First-principles data

A (101)-oriented film of Nb2Co (thickness ~10 Å, Mn replacing the outermost Co atoms) was studied in DFT (PBEsol), where its work function equals 4.23 eV. Within r²SCAN+rVV10, the (10-10) surface plane of VCu2 (space group P6/mmm) (d_slab = 17.9 Å) is found to have a work function of 5.19 eV.